compound  space group  case  theory  remark  result
monoclinic Zn<sub>2</sub>CdMg<sub>2</sub>S<sub>5</sub>  Pm, no. 6  carriers: holes  HSE06  or more  HSE06 hole effective mass along the heaviest direction 50 mₑ
CrFe2  P-3m1  (10-11) surface  r2SCAN  -  work function Φ 4.1 eV
triclinic Zr<sub>3</sub>O<sub>3</sub>N<sub>2</sub>  P-1, no. 2  -  r2SCAN  -  mass per unit volume 5.07 g/cc; signed distance to the hull of all other phases (positive above) 35 meV atom⁻¹; atomisation energy per atom 7.28 eV/atom
orthorhombic Au<sub>3</sub>Y  Pmmn, no. 59  -  r2SCAN  -  mass per unit volume 14.22 g/cc; signed distance to the hull of all other phases (positive above) -29 meV atom⁻¹; atomisation energy per atom 4.34 eV/atom; DOS at the Fermi level 0.33 per eV per atom
monoclinic LuTe<sub>3</sub>  P2<sub>1</sub>, no. 4  -  r²SCAN+rVV10  -  magnetic moment per atom 0.0 μB/atom
tetragonal LaSrPTe  P4/nmm, no. 129  -  HSE06+D3  -  cell volume per atom 30 Å^3/atom
Ag2MgSnO4  C2/c  Pd on Ag's site  r²SCAN+rVV10, against HSE06's band edges  -  donor ionization energy 1.44 eV; energy of the defect's acceptor level (E<sub>VBM</sub> = 0) 1.84 eV; ionization energy of the deepest defect level, measured from the nearer band edge 0.76 eV; photon energy at the acceptor emission maximum 1.26 eV; classical capture barrier 2.16 eV
Zn24Se6S17  Pm  -  r2SCAN  -  modulus of elasticity in tension 86 GPa
cubic Sn<sub>2</sub>Co<sub>6</sub>B  Fm-3m, no. 225  -  r2SCAN  -  magnetic moment per atom 0.0 μB/atom
monoclinic Ca<sub>2</sub>Rb<sub>3</sub>SbO<sub>6</sub>  C2/m, no. 12  -  r2SCAN  -  calculated E<sub>gap</sub> 3.3 eV
rhombohedral GaMn  R-3m, no. 166  -  r2SCAN  -  magnetic moment per atom 0.0 μB/atom
tetragonal Hf<sub>3</sub>H<sub>2</sub>S<sub>2</sub>  I4<sub>1</sub>/acd, no. 142  -  r2SCAN  -  E<sub>form</sub> -1.0 eV/atom